{"formula": "WAl5", "sg": "P6322", "case": "(0001) surface, outer planes as cut: Al3/Al2W/Al3/Al2W at depths of 0.0/2.2/4.4/6.6 Å", "xc": "optB88-vdW//rev-vdW-DF2", "remark": "not checked against measurements", "surface energy (at mid-range chemical potentials) [J/m2]": 1.23}
{"formula": "reaction CoCp(CO)* → Co(CO)* + (Cp)* on Co(0001)", "xc": "harmonic transition-state theory on optB88-vdW//rev-vdW-DF2", "remark": "the same calculation in rev-vdW-DF2 missed its lab check on barriers; the saddle has no imaginary mode on a rigid slab; the barrier may be far too high, as the path may not begin at the reactant's lowest pose", "log10 of the forward rate constant in s⁻¹ (200 °C)": 5.5, "log10 of the forward rate constant in s⁻¹ (300 °C)": 6.9, "log10 of the forward rate constant in s⁻¹ (400 °C)": 7.8, "log10 of the backward rate constant in s⁻¹ (300 °C, per site at unit coverages)": 10.4}
{"formula": "diffusion of the Si self-interstitial along the coincidence interface of Si-terminated CoSi2(111) with N-terminated wurtzite AlN(000-1)", "case": "9:13 surface unit cells, twist angle 13.9°, in-plane strain in AlN of 0.7% and 0.7%", "xc": "RPBE", "remark": "the same calculation in r2SCAN missed its lab check; an idealized interface; the defect's lowest form includes an antisite, and might come apart", "segregation energy from the same defect in bulk CoSi2 (negative if bound) [eV]": -1.89}
{"formula": "Si", "sg": "Fd-3m", "case": "cleavage through a sheet of In on Si sites in the (100) plane, 1.69 In per nm² or 1 per 4 primitive cells of the plane, neutral cell, cut between atomic planes 1.36 Å apart, with In on the relaxed surface after cleaving", "xc": "r2SCAN", "remark": "on a k-mesh that may miss the band edges", "calculated band gap of the slab (with its surface states) [eV]": 0.18}
{"formula": "Be + Tl system (two neutral atoms in free space)", "case": "lowest-energy state found, separate α and β spatial orbitals", "xc": "scalar-relativistic r2SCAN", "expectation value of S² (1.6 Å apart)": 3.76, "expectation value of S² (1.8 Å apart)": 3.76, "expectation value of S² (2 Å apart)": 0.83, "expectation value of S² (2.2 Å apart)": 0.83, "expectation value of S² (2.4 Å apart)": 0.82}
{"formula": "Rh(acac)3 adsorbed on hydroxylated α-Al2O3(0001), with 15.3 bridging OH per nm²", "case": "coverage 0.73 per nm², intact", "xc": "r2SCAN+rVV10", "shortest nonbonded distance from adsorbate H to surface O [Å]": 2.20, "largest change in Rh-O bond length on adsorption [Å]": 0.029}
{"formula": "3C-SiC (F-43m) with Bi on 3.12% of the Si sites (1.5×10²¹ cm⁻³)", "case": "periodic array of neutral dopants, at the undoped r2SCAN lattice, no spin-orbit coupling", "xc": "r2SCAN", "remark": "not checked against measurements", "number of free electrons per dopant": 1}
{"formula": "InGaZnO4 in a low-density amorphous state at 5.53 g/cm³", "case": "O atom (of a hydroxyl; neighbours In at 2.20 Å (which has 4 O), In at 2.38 Å (6 O), In at 2.50 Å (5 O); H at 0.982 Å; 0.98 Å from the defect) at interstitial H (charge -1; as a hydroxyl; nearest metals Ga at 2.4 Å, In at 2.6 Å, In at 2.8 Å, Ga at 2.8 Å and In at 2.8 Å)", "xc": "HSE06 on r2SCAN geometries", "remark": "such values missed their lab check; a learned potential made the glass; the structure isn't a minimum in HSE06; metals trap two of the electrons, and in HSE06 such forms are almost never as stable as charge +1; includes a lasting rearrangement of the glass", "quadrupole coupling C_Q of ¹⁷O [MHz]": -5.01, "field-gradient asymmetry η": 0.72}
{"formula": "CF4 on Mo(110) bearing a (2×1) half layer of O at threefold sites", "case": "undissociated, 0.89 molecules/nm²", "xc": "r2SCAN+rVV10", "remark": "not checked against measurements", "adsorption energy (negative if bound) [eV]": -0.27}
{"formula": "gas-phase oxidative addition of H2O to Mo(CO)5 to form MoH(OH)(CO)5", "xc": "transition-state theory with Eckart tunneling on ωB97M-V//ωB97X-D3(BJ)", "remark": "this method missed its lab check on rates; may be far slower at low pressure", "log10 of the rate constant in cm³ molecule⁻¹ s⁻¹ (100 °C, high-pressure limit)": -27.1, "log10 of the rate constant in cm³ molecule⁻¹ s⁻¹ (200 °C, high-pressure limit)": -24.1, "log10 of the rate constant in cm³ molecule⁻¹ s⁻¹ (300 °C, high-pressure limit)": -22.1, "log10 of the rate constant in cm³ molecule⁻¹ s⁻¹ (400 °C, high-pressure limit)": -20.6}
{"formula": "a free-standing (011) film of 6 cation layers cut from polar orthorhombic (Pca21) Hf0.5Zr0.5O2", "case": "polar axis c, Hf and Zr in alternate planes, bare", "xc": "r2SCAN+rVV10", "remark": "not checked against measurements; it may have no barrier to the lower form; only metastable", "spacing between cation layers 1 and 2 (counted from the polarization's positive face) [Å]": 1.580, "spacing between cation layers 2 and 3 (counted from the polarization's positive face) [Å]": 1.856, "spacing between cation layers 3 and 4 (counted from the polarization's positive face) [Å]": 1.723, "spacing between cation layers 4 and 5 (counted from the polarization's positive face) [Å]": 1.967, "spacing between cation layers 5 and 6 (counted from the polarization's positive face) [Å]": 1.511}
{"formula": "β-Si3N4(0001) with NH2 and NH coverages of 6.0 and 6.0 nm⁻²", "case": "etch step (*N)2(*NH)Sn(NH2) + HCl(g) → (*N)2(*NH)SnCl + NH3(g) (HCl replacing NH2; Sn in place of the reacting Si atom), A_cell = 1.50 nm²", "xc": "r2SCAN+rVV10", "length of the new Sn-Cl bond in the product [Å]": 2.36}
{"formula": "Se + Sr system (two neutral atoms in free space)", "case": "lowest-lying state found, measured from the free-atom dissociation limit", "xc": "scalar-relativistic LDA", "remark": "not checked against measurements", "interaction energy (1.3 Å apart) [eV]": 49.40, "interaction energy (1.4 Å apart) [eV]": 33.08, "interaction energy (1.5 Å apart) [eV]": 22.21, "interaction energy (1.6 Å apart) [eV]": 14.47, "interaction energy (1.8 Å apart) [eV]": 4.562, "interaction energy (2 Å apart) [eV]": -0.617}
{"formula": "interstitial O atom beneath the NbSi2(10-12) surface with Si termination", "case": "1.0 oxygen atoms per nm², in the most stable of the sites lying up to 2.15 Å under the surface", "xc": "BEEF-vdW on rescaled rev-vdW-DF2 geometries", "remark": "the same calculation in rev-vdW-DF2 missed its lab check on pure metals", "absorption energy (O taken from gaseous H2O minus H2, negative if exothermic) [eV]": 0.71, "energy relative to O on the surface [eV]": 2.11}
{"formula": "zinc-blende GaP", "sg": "F-43m, no. 216", "case": "Cu-for-Ga substitution, most favourable atomic arrangement for each defect charge", "xc": "r2SCAN", "remark": "not checked against measurements", "relaxation volume (charge 0) [Å³]": -5.5, "slope of the formation energy with tensile biaxial strain in the (001) plane (charge 0, minimum over orientations) [meV/%]": 4, "slope of the formation energy with tensile biaxial strain in the (001) plane (charge 0, maximum over orientations) [meV/%]": 50, "slope of the formation energy with tensile strain under uniaxial stress along [110] (charge 0, minimum over orientations) [meV/%]": -32, "slope of the formation energy with tensile strain under uniaxial stress along [110] (charge 0, maximum over orientations) [meV/%]": 36}
{"formula": "TiN", "sg": "Fm-3m", "case": "Au migration by the vacancy mechanism, on N's site, paired with a vacancy of N", "xc": "optB86b-vdW on r2SCAN geometries", "remark": "not checked against measurements; activation energies built on it missed their lab check", "migration barrier (in all three dimensions) [eV]": 3.44, "top of the highest hop in which the guest moves (above the lowest guest-vacancy pair) [eV]": 2.29}